Computed values

crystal & space group & system & theory & remark & core-level Zr 3d binding-energy shift (relative to the perfect crystal) [eV] & initial-state part of the Zr 3d shift (relative to the perfect crystal) [eV] & final-state (screening) part of the Zr 3d shift (relative to the perfect crystal) [eV] \\
\hline
monoclinic ZrO2 & P21/c & Cl on O's site next to interstitial H, charge +2, on the O site with 3 Zr at 2.05 to 2.16 Å, atom: Zr with 6 O at 2.04 to 2.27 Å and 1 Cl at 2.68 Å, 2.7 Å from the defect & r2SCAN ΔSCF & such values missed their lab check, which had only other elements & 0.52 & 0.58 & -0.06 \\